With r²SCAN+SOC, we obtain for ZrCo₂BSi (I4mm) a density of states within about 0.4 eV of the Fermi level of 0.458 states/eV per atom. Calculations on the (110) face of mercury zinc sulfide (HgZnS₂) (Pmn2₁) (10.6 Å film) with HSE yield a mean distance to the nearest neighbour of 2.329 Å, a distance between the film's outermost nuclei of 9.957 Å and a shortest distance between two atoms of 2.154 Å.